DFT results

r2SCAN-D4//ωB97X-D3(BJ) run on gaseous CuF(dmap), name: (1-dimethylamino-2-propoxo)fluorocopper (remark: not checked against measurements; a ground state's spin is unsure; the ion is at best metastable) finished: adiabatic ionization energy = 8.16 eV
ωB97M-V//ωB97X-D3(BJ) run on gaseous CF3CH2CHF2, name: 1,1,1,3,3-pentafluoropropane (remark: the ion is at best metastable) finished: adiabatic ionization energy = 11.97 eV